Computed values

When Ti2GaC(11-20) (space group R3m) (4.6 Å film) is calculated with HSE06, the vacuum work function is 3.42 eV.